Simulation summary

r2SCAN+rVV10 run on H2S on alpha-cristobalite SiO2(101) bearing 4.9 surface Si-H bonds per nm², molecular adsorption, coverage 0.61 nm⁻² finished: deformation energy of the surface = 0.00 eV, deformation energy of the adsorbate = 0.00 eV, interaction energy of the deformed adsorbate and surface = -0.22 eV, nonlocal dispersion term of the adsorption energy = -0.11 eV, zero-point energy change on adsorption = 0.04 eV, highest harmonic wavenumber of the adsorbate = 2707 cm-1